Computed values

1. decomposition of adsorbed Co(CH₂CHCH₂)(CO)₂ to adsorbed Co(CH₂CHCH₂)(CO) and adsorbed CO on the Co(0001) surface: r2SCAN+rVV10//rev-vdW-DF2 (remark: the same calculation in rev-vdW-DF2 missed its lab check; its magnetic state may differ from rev-vdW-DF2's; the saddle has no imaginary mode on a rigid slab; the top lies below the separated reactants or products) activation barrier from the adsorbed reactant -0.01 eV
2. baddeleyite-type HfO₂, F_O-Sn_Hf, charge +1, on the O site with 3 Hf at 2.04 to 2.14 Å: r²SCAN Bader charge of O (mean over 2 atoms 3.1 Å from the defect's centre) -1.31 e, Bader charge of O (mean over 2 atoms 3.2 Å from the defect's centre) -1.34 e, Bader charge of O (one atom 3.6 Å from the defect's centre, the lower in value of 2 sorts there) -1.35 e, Bader charge of O (one atom 3.6 Å from the defect's centre, the higher in value of 2 sorts there) -1.29 e, Bader charge of O (one atom 3.7 Å from the defect's centre) -1.30 e, Bader charge of O (one atom 3.8 Å from the defect's centre) -1.35 e